DFT results

According to PBE, a neutral tellurium vacancy (VTe) in a sheet of Hf3S2Se2Te2 (27-atom supercell) (remark: doubtful) has a work function of 4.64 eV.